Simulation summary

Formula & Symmetry & Method & Result \\
\hline
CeGaSn$_2$Cl$_8$ & P-1, #2 & r2SCAN+U & local magnetic moment on Ce 1.00 μB \\
Ca4PuZr3N8 & R-3m & r²SCAN & d$_{NN}$(Zr–N) 2.26 Å; d$_{NN}$(Pu–N) 2.32 Å; d$_{NN}$(Ca–N) 2.48 Å \\